First-principles data

compound	symmetry	method	mean atomic volume [Å³ per atom]
Sr2AuO2I	R-3m, no. 166	vdW-DF	26.6
Cu8SnGe	P422, no. 89	DFT-HSE06	14.5